Formula	Case	Method	Interatomic distance of the newly created Al-Si bond in the reaction product [Å]
3C-SiC(001) 2×1 covered by H	reaction Al(CH3)3(g) + H* → Al(CH3)2* + CH4(g) (exchange with a surface group; the two bonds swap partners) at a surface Si atom, slab model with a 1.52 nm² lateral cell	r²SCAN+rVV10	2.50